Within PBEsol, NaGaAs (sodium gallium arsenide) [C2/m] ((001) in-plane biaxial strain of -2%) (remark: without LO-TO splitting) is found to have a top zone-centre optical mode of 268 1/cm.

Within r²SCAN, Zn2As2O7 [C2/m] (at 15 GPa) (remark: without LO-TO splitting) is found to have a top zone-centre optical mode of 1073 1/cm.

Within SevenNet-l3i5+D3(BJ) (machine-learned potential), SnSTe [I2$_1$2$_1$2$_1$] (remark: doubtful: it relaxed to a cell whose proportions differ from the given one's by over 8%; without LO-TO splitting) is found to have a top zone-centre optical mode of 294 1/cm.

intermetallic Nb$_5$Ag [Cmmm] was studied in MACE-MPA-0 (machine-learned potential) (remark: without LO-TO splitting), where its top zone-centre optical mode equals 197 1/cm.